Computed values

| crystal | space group | system | theory | remark | result |
|---|---|---|---|---|---|
| α-quartz SiO2 | P3_221, trigonal | pair made of interstitial sodium and a hafnium-on-silicon substitution, spin state with total moment 1 μB for defect charge 0 and 0 μB for defect charge -1 | r2SCAN | one charge is never the lowest (negative U); such energies were too low in their lab check | vertical absorption energy for exciting an electron from the defect at charge -1 to the conduction band 4.42 eV; photon energy of vertical emission on hole capture at charge -1, if radiative 2.19 eV |
| rutile (TiO2) | - | tungsten-on-titanium substitution, spin state with total moment 0 μB for defect charge +2 and 1 μB for defect charge +1 | DD-r2SCAN | depends on the cell's size; such values missed their lab check | vertical absorption energy for exciting an electron from the defect at charge +1 to the conduction band 1.44 eV |